First-principles data

RhAgTe$_{4}$ (No. 10), point defect $\mathrm{Cd_{Ag}}$, on 1 of 4 sublattice sites / LDA / density of electronic states g(E) within roughly 0.4 eV on either side of the Fermi level: 0.414 states/eV per atom
AuCu$_{6}$Ga (No. 187) / r2SCAN-L / density of electronic states g(E) within roughly 0.4 eV on either side of the Fermi level: 0.272 states/eV per atom
CaSnN₂ (I4̄2d), neutral nitrogen vacancy defect (Vac_{N}), 32-atom host supercell / r²SCAN / maximum displacement of a host atom from its unrelaxed position: 0.100 Å
Ti$_{2}$Sn (No. 139), (001) face, 13.5 Å thick layer / HSE06 / electron work function: 3.8 eV
Fe5Sn3 (Cmmm) / PBEsol / V/N: 14 Å3/atom
Sr$_{2}$P (No. 166), (11$\bar{2}$0) face, 11.1 Å thick layer / vdW-DF3-opt1 / calculated VBM–CBM gap: 0.0 eV
PtPdTe$_{2}$Se$_{2}$ (No. 14), point defect $\mathrm{Cl_{Te}}$, on 1 of 8 sublattice sites / PBEsol / calculated energy gap between occupied and unoccupied states: 0.000 eV
InGa$_{6}$As$_{7}$ (No. 146), point defect $\mathrm{Sb_{As}}$ (site 2 of 3), on 1 of 14 sublattice sites / PBEsol / energy of substitution: 0.6 eV
TaS2, As substituting for S in a sheet, 12.5% As / vdW-DF-cx (remark: doubtful: the cells may differ in a second way, such as a distortion that only some of them made, so their differences needn't come from the stated change) / electron work function: 6.0 eV
Li3ClI2 (Imm2), (100) surface, 6.4 Å film / PBEsol / E$_{vac}$ − E$_{VBM}$: 6.4 eV
tetragonal CsAuBr₃ perovskite(1 0 0) surface (I4/mmm), 11.5-Å-thick slab / PBEsol / E$_{surf}$: 0.1 J/m^2
AuBi (No. 225), (110) face, 10.3 Å thick layer / HISS+SOC (remark: doubtful: it includes the strain energy of another functional's geometry) / E$_{surf}$: 0.5 J/m^2